DFT results

According to r²SCAN, YIrB (yttrium iridium boride) in I41md has a volume of 16.3 Å³/atom. At the r²SCAN level, Sr5IrPbGe (strontium iridium lead germanide) in Fmmm shows an energy of formation of -0.56 eV/atom. According to GGA-PBE, intermetallic Cr2IrPt5 in Cmmm has an energy of formation of -0.22 eV/atom. At the r²SCAN level, intermetallic HfNi2Al5 in I4/mmm shows a net moment of 0.00 μB/atom. At the r²SCAN level, Be4Ti4N7 in P-3m1 shows a density of 4.27 g/cm³, a cohesive energy of 5.99 eV/atom and a states at Fermi level of 0.239 per eV per atom. At the r2SCAN+rVV10 level, CsMnBr3 (cesium manganese bromide) in P63/mmc shows a largest atomic moment of 4.46 μB, a magnetisation of 0.00 T and a lead of parallel spins over the best other order of -38 meV per magnetic atom. As measured, it has an ordered moment of 3.5 μB (CsNiCl3 type, for Mn, 4.5 K). At the r2SCAN+rVV10 level, MnGeP2 in I-42d shows a density of 3.86 g/cm³, an energy above competing phases of 91 meV/atom and a cohesive energy of 3.91 eV/atom. According to r²SCAN, HfTa4C5 (hafnium tantalum carbide) in R-3m has a volume of 11.3 Å³/atom. According to r²SCAN, UMoB4 in Cmmm (no spin) has a computed band gap of 0.00 eV. At the r²SCAN level, EuSi(PO4)2 in P-3 shows an energy of formation of -2.77 eV/atom. According to r²SCAN, NaAcO2 (sodium actinium oxide) in C2/c has an electronic permittivity by r2SCAN of 3.47. At the r²SCAN level, o-SiP2 in Pnma shows an energy of formation of -0.16 eV/atom. At the HSE level, UNCl in R-3m shows a computed least direct gap of 1.37 eV. According to r²SCAN, Y2UO6 in P-3m1 has a density of 7.39 g/cm³, an energy above competing phases of 22 meV/atom and a cohesive energy of 7.14 eV/atom. At the r2SCAN+U level, CrNbF6 in P-1 shows an energy of formation of -3.06 eV/atom. At the GGA-PBE level, Ta5W3PdS (tantalum tungsten palladium sulfide) in P4/nmm shows a volume of 17.0 Å³/atom.